{"formula": "orthorhombic NbO8RuW2", "sg": "Cmmm", "case": "at 6 GPa", "xc": "DFT-PBE", "remark": "doubtful", "DOS near EF (about ±0.4 eV) [states/eV per atom]": 0.327}
{"formula": "η′-Cu6Sn5", "case": "+3% biaxial strain in the (001) plane", "xc": "DFT (LDA)", "DOS near EF (about ±0.4 eV) [states/eV per atom]": 0.336, "elastic strain energy [meV/atom]": 16.43, "average in-plane stress (σxx + σyy)/2 (tensile > 0) [GPa]": 4.882}